Calculated properties

Calculations on gaseous Hf(NMe2)3(O2CH) (name: tris(dimethylamido)(formato)hafnium) with ωB97X-D3(BJ) yield a shortest centre–ligand Hf–N bond distance of 2.019 Å, a maximum centre-to-ligand Hf–N distance of 2.038 Å, a shortest centre–ligand Hf–O bond distance of 2.264 Å, a maximum centre-to-ligand Hf–O distance of 2.330 Å, a smallest angle subtended at hafnium by two bonded nitrogen atoms of 102 degrees and a maximum N-Hf-N angle of 110 degrees.